Simulation summary

compound  space group  case  functional  surface energy [J/m2]
Cu7Ag  Pmmm  (011) surface, ending in half a plane of Cu over Cu, Cu, Cu and Ag  r2SCAN  1.65
orthorhombic Ba2YInTe5 (barium yttrium indium telluride)  Cmc2_1  (0 1 0) facet, Te-terminated, with Te beneath  r²SCAN+rVV10  0.43
monoclinic Sr3IrO6 (strontium iridium oxide)  P2_1/c  (1 0 -1) facet, O-terminated, with O and O beneath  r2SCAN  1.20
hexagonal AcCl3 (actinium chloride)  P6_3/m  (11-20) facet, Cl-terminated, with Cl beneath  r²SCAN+rVV10  0.35
orthorhombic InAlCl4 (indium aluminum chloride)  Pnma  (0 0 1) facet, terminated by 2 Cl, with In, Al and Cl beneath  r²SCAN+rVV10  0.16
monoclinic AgMo3O6(PO4)2  P2_1/m  (1 0 -1) facet, terminated by Ag (out of AgMo), with 2 O, Mo, O, O, O, O, Mo (out of AgMo) and P beneath  r²SCAN+U  0.42
hexagonal La3NiWO6S3  P6_3/m  (11-20) facet, terminated by half a layer of La, with S beneath  r2SCAN  0.88
orthorhombic Ca5In2N4 (calcium indium nitride)  Cmce  (1 0 0) facet, Ca5In2N4-terminated, with Ca5In2N4 beneath  r2SCAN  0.68